Computed values

wurtzite AlN in P63mc, Si on N's site, charge +1, spin 1, about Cs symmetry, nucleus: N with 4 Al at 1.86 to 1.90 Å, 3.04 Å from the atom with the most spin, mean of 2 alike by hybrid DFT (HSE06) → p-orbital spin population in the atom's PAW sphere 0.057 electrons
monoclinic ZrO<sub>2</sub> in P2<sub>1</sub>/c, point defect Si<sub>Zr</sub>, charge -1, spin 1/2, about C1 symmetry, nucleus: O with 1 Si at 1.66 Å and 2 Zr at 2.13 to 2.22 Å, 1.66 Å from the atom with the most spin by hybrid DFT (HSE06) → p-orbital spin population in the atom's PAW sphere 0.036 electrons
monoclinic HfO<sub>2</sub> in P2<sub>1</sub>/c, point defect Mn<sub>Hf</sub>, charge -1, spin 2, about C1 symmetry, nucleus: O with 2 Hf at 1.99 to 2.06 Å and 1 Mn at 2.15 Å, 2.15 Å from the atom with the most spin by hybrid DFT (HSE06) → p-orbital spin population in the atom's PAW sphere 0.041 electrons
quartz (SiO<sub>2</sub>) in P3<sub>2</sub>21, point defect Sn<sub>Si</sub>, charge -1, spin 1/2, about C1 symmetry, nucleus: O with 2 Si at 1.60 to 1.64 Å, 3.31 Å from the atom with the most spin by hybrid DFT (HSE06) (remark: a lower, rearranged state exists) → p-orbital spin population in the atom's PAW sphere 0.005 electrons
wurtzite GaN in P63mc, O on N's site next to a vacancy of Ga, charge 0, spin 1, about Cs symmetry, nucleus: N with 3 Ga at 1.92 to 1.93 Å, with the most spin, mean of 2 alike by hybrid DFT (HSE06) (remark: the ground state is unsure) → p-orbital spin population in the atom's PAW sphere 0.533 electrons
β-Ga<sub>2</sub>O<sub>3</sub> in C2/m, point defect V<sub>Ga</sub>, charge -1, spin 1, on the Ga site with 4 O at a mean 1.84 Å, about C2h symmetry, nucleus: O with 4 Ga at 1.88 to 2.10 Å, 2.74 Å from the atom with the most spin, mean of 4 alike by hybrid DFT (HSE06) → p-orbital spin population in the atom's PAW sphere 0.022 electrons
β-Si<sub>3</sub>N<sub>4</sub>, Si<sub>N</sub>–V<sub>N</sub>, charge -1, spin 1/2, on the N site with 3 Si at a mean 1.74 Å and the N site with 3 Si at a mean 1.74 Å, about C1 symmetry, nucleus: N with 3 Si at 1.73 to 1.74 Å, 6.03 Å from the atom with the most spin by hybrid DFT (HSE06) (remark: this charge is never the stable one) → p-orbital spin population in the atom's PAW sphere 0.008 electrons
α-Al<sub>2</sub>O<sub>3</sub> in R-3c, point defect Al<sub>i</sub>, charge +2, spin 1/2, about C3 symmetry, nucleus: O with 4 Al at 1.83 to 2.01 Å, 2.29 Å from the atom with the most spin, mean of 3 alike by hybrid DFT (HSE06) (remark: this charge is never the stable one) → p-orbital spin population in the atom's PAW sphere 0.077 electrons
ordered Hf<sub>0.5</sub>Zr<sub>0.5</sub>O<sub>2</sub> in Pc, O<sub>i</sub>–O<sub>i</sub>, polar orthorhombic phase, Hf and Zr in alternate (001) planes, charge +1, spin 1/2, about C1 symmetry, nucleus: O with 1 O at 1.43 Å, 2 Hf at 2.08 to 2.15 Å and 1 Zr at 2.74 Å, part of the defect, 3.2 Å from the atom with the most spin by hybrid DFT (HSE06) (remark: this charge is never the stable one) → p-orbital spin population in the atom's PAW sphere 0.025 electrons
InGaZnO<sub>4</sub> (indium gallium zinc oxide) in P2/m, point defect O<sub>i</sub>, Ga and Zn ordered in rows, charge -1, spin 1/2, about Cs symmetry, nucleus: O with 1 Ga at 1.92 Å, 2 Zn at 1.95 to 1.96 Å and 1 O at 2.08 Å, part of the defect and with the most spin by hybrid DFT (HSE06) (remark: this charge is never the stable one; the state is in doubt) → p-orbital spin population in the atom's PAW sphere 0.427 electrons
bixbyite In<sub>2</sub>O<sub>3</sub> in Ia-3, point defect Cu<sub>In</sub>, charge +1, spin 3/2, on the In site with 6 O at a mean 2.18 Å, about C1 symmetry, nucleus: O with 1 Cu at 2.02 Å and 2 In at 2.26 to 2.37 Å, 2.02 Å from the atom with the most spin by hybrid DFT (HSE06) (remark: the ground state is unsure) → p-orbital spin population in the atom's PAW sphere 0.713 electrons
ZnO (zinc oxide), Cu<sub>Zn</sub>–N<sub>O</sub>, charge 0, spin 1, about C1 symmetry, nucleus: O with 4 Zn at 1.96 to 1.99 Å, 3.72 Å from the atom with the most spin by hybrid DFT (HSE06) → p-orbital spin population in the atom's PAW sphere 0.026 electrons